First-principles data

[DFT-r2SCAN] LiPd2Al4 (R-3m): computed band gap Eg = 0.00 eV